{"compound": "Bi2Te3-type indium(III) telluride", "system": "Hg dopant on an In site (Hg_In), 1 in every 14 substituted", "method": "TM", "remark": "doubtful: it includes the strain energy of another functional's geometry", "substitution energy [eV]": 0.92}
{"compound": "AsInTeZn", "space_group": "R3m", "method": "PBEsol", "remark": "doubtful: the gap is so narrow that the bands may be inverted", "hole eff. mass (directional harmonic avg.) [m_0]": 0.267}